HISS gives a Fe-for-Si substitution (FeSi) in β-trisilicon tetranitride (space group P6₃/m, #176) (spin state with total moment 4 μB for defect charge 0 and 5 μB for defect charge -1) (remark: the spin is unsure; may be a broken-symmetry spin state; such values missed their lab check) a vertical emission energy if radiative (electron capture at charge 0) of 4.59 eV, a vertical photoionization energy (electron release from charge -1) of 6.29 eV, a vertical emission energy if radiative (hole capture at charge -1) of 0.34 eV and a vertical photoionization energy (hole release from charge 0) of 2.04 eV.

r2SCAN+rVV10 gives single-layer SnSe with the SnS-type structure (at +4% biaxial strain, uniform polarization reversal at fixed lattice, s is the path length over all atoms) (remark: not checked against measurements) a polar displacement of the metals along the armchair axis at s = 0.2 Å of 0.41 Å, a polar displacement of the metals along the armchair axis at s = 0.4 Å of 0.29 Å, a polar displacement of the metals along the armchair axis at s = 0.62 Å of 0.14 Å, a polar displacement of the metals along the armchair axis at s = 0.78 Å of 0.05 Å and a polar displacement of the metals along the armchair axis at s = 0.97 Å of 0.00 Å.

PBE0-D3(BJ)/SMD//B3LYP-D4 gives the Si–N scission of a water-solvated silicon nitride cluster (Si(NHSiH₃)(OH)₂-NHSiH₃) by HF in combination with the H₃O⁺ cation (associative route in 1 M pre-associated etchant with 3 extra explicit solvent waters, an alternative to the lowest-lying route located) (remark: this method missed its lab check; rough, as a constrained structure stands in for a saddle; ωB97M-V's Si-N barriers are far below those from measured etch rates) a Gibbs energy barrier at 25 °C (largest rise from the reactants or any minimum reached first) of 35.2 kJ/mol.

PBE0-D3(BJ)/SMD//B3LYP-D4 with no outer waters predicts that the aqueous conversion of [La(OH)2(H2O)5]⁺ (distorted pentagonal bipyramidal, singlet) to [La(OH)2(H2O)4]⁺ (octahedral, singlet) (balanced by liquid water) (remark: not checked against measurements) has a standard Gibbs energy change at 25 °C of -5.8 kJ/mol.

B2GP-PLYP-D3(BJ)//ωB97X-D3(BJ) predicts that the dissociation of gaseous Pd(O₂CH)₂ into Pd(O₂CH) and O₂CH (remark: not checked against measurements) has a bond dissociation energy at 0 K of 3.47 eV.

ωB97M-V//r2SCAN+rVV10 gives Pd(acac)2 adsorbed on α-cristobalite SiO2(101) with 4.9 single silanols per nm² (coverage 0.61 × 10¹⁴ cm⁻², molecular state) (remark: the same calculation in r2SCAN+rVV10 missed its lab check) an adsorption energy (negative if bound) of -1.57 eV.

LAK on r2SCAN geometries predicts that a Ga atom (bonded to 4 O; 3.18 Å from the defect) at an O vacancy (charge 0; the missing O was bonded to 2 In and 1 Ga; nearest metals In at 1.6 Å, Ga at 1.9 Å, In at 2.0 Å, Ga at 3.2 Å and Ga at 3.2 Å) in amorphous 1:3:2 indium-gallium-zinc oxide (remark: such values missed their lab check; a learned potential made the glass; the sign means little, as η is near 1) has a quadrupole coupling C_Q of ⁷¹Ga of 14.3 MHz.

HSE06 on r2SCAN geometries predicts that an O atom (bonded to 3 In and 1 Zn; 3.75 Å from the defect) at an O vacancy (charge 0; the missing O was bonded to 3 In and 1 Ga; nearest metals In at 2.1 Å, In at 2.1 Å, Ga at 2.2 Å, In at 2.4 Å and In at 2.6 Å) in amorphous 3:1:1 indium-gallium-zinc oxide (remark: such values missed their lab check; a learned potential made the glass; it may ionize in a larger cell) has a quadrupole coupling C_Q of ¹⁷O of 2.38 MHz.